InSn2Cl5 (Aea2) / HSE / calculated band gap 3.39 eV
Ba2CaUO6 (P21/c) / HSE / calculated least direct gap 4.15 eV
BaSn (Cmcm) / r²SCAN / resistivity at 300 K 67.5 μΩ cm
SrPdCd2 (Cmcm) / GGA-PBEsol / formation energy -0.48 eV per atom
Sb2O3 (C2/m) / HSE / calculated least direct gap 3.92 eV [measured: Sb2O3 (orthorhombic, Pccn): optical gap 3.3 eV]
La2In2Te (P63/mmc) / anisotropic Eliashberg theory in PBEsol / superconducting temperature by anisotropic Eliashberg theory 0.0 K
BaBr2Cl4 (I422) / r²SCAN / static dielectric constant 19.7
Zr2Cu (I4/mcm) / r²SCAN / density 7.17 g/cm³ / energy above competing phases 18 meV/atom / cohesive energy 5.20 eV/atom / states at Fermi level 1.30 per eV per atom